HSE gives perovskite KUO3 a mean atomic volume of 15.8 A^3/atom.

r2SCAN+D3(BJ) gives the neutral bismuth vacancy (site 1 of 3) in Bi3SbSeTe5 (Cm, No. 8) (30-atom cell) an average outward displacement of the defect's nearest neighbors of -0.004 Å and a displacement d_max of the most displaced host atom of 0.566 Å.

GGA-PBEsol predicts that a (110) slab of Ti4IrCu (about 8 Å thick) has a vacuum work function of 4.13 eV.

r²SCAN gives CsK3H4S2Se2 (P1, No. 1) a strong-absorption onset (α = 10 μm⁻¹) of 4.410 eV, a reflectance at 589 nm of 8.322 %, a n(589 nm) of 1.811, a k at 589 nm of 0.000, a n(193 nm) of 1.908 and a k at 193 nm of 0.584.